{"formula": "B-doped a-Ti₀.₅₀Si₀.₅₀/Si contact sample 13 (dopant on Si site 1, layer 1, coordination: 2 Ti + 3 Si)", "xc": "r²SCAN", "volume change on adding the dopant [Å^3]": -5.90, "energy change remaining after removal of the dopant [eV]": 0.00070, "residual volume change after dopant removal (absolute value) [Å^3]": 0.26}
{"formula": "Sn substituting for Si in plane 2 (site 1, 4 Si neighbors) at the a-Co₀.₅₀Si₀.₅₀/Si interface, sample 4", "xc": "r²SCAN", "volume change on adding the dopant [Å^3]": 5.79, "energy change remaining after removal of the dopant [eV]": -0.022, "residual volume change after dopant removal (absolute value) [Å^3]": 0.65}
{"formula": "substitutional Sb at the Ge site with 1 Ti and 3 Si neighbours (site 3) in the amorphous layer of the a-Ti₀.₅₀(Si,Ge)0.50/Si₀.₅Ge₀.₅ contact (sample 7)", "xc": "r²SCAN", "volume change on adding the dopant [Å^3]": 6.40, "energy change remaining after removal of the dopant [eV]": 0.00074, "residual volume change after dopant removal (absolute value) [Å^3]": 0.20}
{"formula": "As for Ge in the film (site 7, with 8 Ti and 1 Si as neighbours) at a contact of amorphous Ti0.62(Si,Ge)0.38 on Si0.5Ge0.5, sample 1", "xc": "r²SCAN", "volume change on adding the dopant [Å^3]": -0.729, "energy change remaining after removal of the dopant [eV]": 0.00060, "residual volume change after dopant removal (absolute value) [Å^3]": 0.051}
{"formula": "B for Si in plane 2 (site 2, with 1 Ti, 1 Ge and 3 Si as neighbours) at a contact of amorphous Ti0.50(Si,Ge)0.50 on Si0.5Ge0.5, sample 4", "xc": "r²SCAN", "volume change on adding the dopant [Å^3]": -16.6, "energy change remaining after removal of the dopant [eV]": 0.00086, "residual volume change after dopant removal (absolute value) [Å^3]": 0.50}
{"formula": "Sn-doped a-Mo₀.₃₃Si₀.₆₇/Si contact sample 2 (dopant on Si site 1, layer 1, coordination: 1 Mo + 4 Si)", "xc": "r²SCAN", "volume change on adding the dopant [Å^3]": 9.47, "energy change remaining after removal of the dopant [eV]": 0.0032, "residual volume change after dopant removal (absolute value) [Å^3]": 0.48}
{"formula": "wide sample 6 of Si₀.₅Ge₀.₅ contacted by amorphous Ti₀.₅₀(Si,Ge)0.50 with S substituted for Si at site 3 of plane 3 (coordination: 4 Si)", "xc": "r²SCAN", "volume change on adding the dopant [Å^3]": 6.50, "energy change remaining after removal of the dopant [eV]": 0.0019, "residual volume change after dopant removal (absolute value) [Å^3]": 0.57}
{"formula": "Si-site Sn at the junction of amorphous Ti₀.₃₃(Si,Ge)0.67 with Si₀.₅Ge₀.₅ (sample no. 4, layer 3, site no. 1, local environment: 3 Ge, 1 Si)", "xc": "r²SCAN", "volume change on adding the dopant [Å^3]": 7.09, "energy change remaining after removal of the dopant [eV]": 0.00047, "residual volume change after dopant removal (absolute value) [Å^3]": 0.082}
{"formula": "Se for Si in plane 5 (site 1, with 1 Ge and 3 Si as neighbours) at a contact of amorphous Ti0.33(Si,Ge)0.67 on Si0.5Ge0.5, sample 4", "xc": "r²SCAN", "volume change on adding the dopant [Å^3]": 8.41, "energy change remaining after removal of the dopant [eV]": 0.0011, "residual volume change after dopant removal (absolute value) [Å^3]": 0.24}
{"formula": "Sb for Si in plane 3 (site 4, with 4 Si as neighbours) at a contact of amorphous Mo0.33Si0.67 on Si, sample 2", "xc": "r²SCAN", "volume change on adding the dopant [Å^3]": 8.64, "energy change remaining after removal of the dopant [eV]": 0.022, "residual volume change after dopant removal (absolute value) [Å^3]": 0.79}
{"formula": "C for Si in plane 2 (site 4, with 3 Ti and 3 Si as neighbours) at a contact of amorphous Ti0.50Si0.50 on Si, sample 14", "xc": "r²SCAN", "volume change on adding the dopant [Å^3]": -7.16, "energy change remaining after removal of the dopant [eV]": 0.00049, "residual volume change after dopant removal (absolute value) [Å^3]": 0.083}
{"formula": "Si₀.₅Ge₀.₅ contacted by amorphous Ni₀.₅₀(Si,Ge)0.50 (sample 2) with Sn in place of Ge at site 4 of plane 2 (neighboring atoms: 2 Ge, 2 Si)", "xc": "r²SCAN", "volume change on adding the dopant [Å^3]": 5.59, "energy change remaining after removal of the dopant [eV]": -0.0012, "residual volume change after dopant removal (absolute value) [Å^3]": 0.36}